revTPSS predicts that monoclinic Pb₄Sn₄S₂Te₅Se (P2/m) (remark: doubtful: it includes the strain energy of another functional's geometry) has an enthalpy of mixing ΔH_mix from the R-3m end members Pb₂Sn₂SSe₃ and Pb₂Sn₂STe₃ of 5.418 meV atom⁻¹.